{"compound": "CuCl + GeH4 → CuH + GeH3Cl (gas-phase ligand exchange)", "method": "transition-state theory with Eckart tunneling on ωB97M-V//ωB97X-D3(BJ)", "remark": "not checked against measurements", "log10 of the fraction of collisions leading to reaction at 100 °C (high-pressure limit)": -7.4, "log10 of the fraction of collisions leading to reaction at 200 °C (high-pressure limit)": -6.0, "log10 of the fraction of collisions leading to reaction at 300 °C (high-pressure limit)": -5.3, "log10 of the fraction of collisions leading to reaction at 400 °C (high-pressure limit)": -4.9}
{"compound": "protonolysis reaction VOCl3(g) + HI(g) → VOCl2I(g) + HCl(g)", "method": "transition-state theory with Eckart tunneling on ωB97M-V//ωB97X-D3(BJ)", "remark": "this method missed its lab check on rates", "log10 of the fraction of collisions leading to reaction at 100 °C (high-pressure limit)": -14.2, "log10 of the fraction of collisions leading to reaction at 200 °C (high-pressure limit)": -12.0, "log10 of the fraction of collisions leading to reaction at 300 °C (high-pressure limit)": -10.5, "log10 of the fraction of collisions leading to reaction at 400 °C (high-pressure limit)": -9.4}
{"compound": "protonolysis reaction Ta(CH3)2(OH)Cl2(g) + H2O(g) → Ta(CH3)(OH)2Cl2(g) + CH4(g)", "method": "transition-state theory with Eckart tunneling on ωB97M-V//ωB97X-D3(BJ)", "remark": "this method missed its lab check on rates", "log10 of the fraction of collisions leading to reaction at 100 °C (high-pressure limit)": -9.0, "log10 of the fraction of collisions leading to reaction at 200 °C (high-pressure limit)": -8.2, "log10 of the fraction of collisions leading to reaction at 300 °C (high-pressure limit)": -7.6, "log10 of the fraction of collisions leading to reaction at 400 °C (high-pressure limit)": -7.1}
{"compound": "the gas-phase protolysis InHCl2 + H2 → InH2Cl + HCl", "method": "transition-state theory with Eckart tunneling on ωB97M-V//ωB97X-D3(BJ)", "remark": "this method missed its lab check on rates", "log10 of the fraction of collisions leading to reaction at 100 °C (high-pressure limit)": -20.6, "log10 of the fraction of collisions leading to reaction at 200 °C (high-pressure limit)": -16.9, "log10 of the fraction of collisions leading to reaction at 300 °C (high-pressure limit)": -14.5, "log10 of the fraction of collisions leading to reaction at 400 °C (high-pressure limit)": -12.8}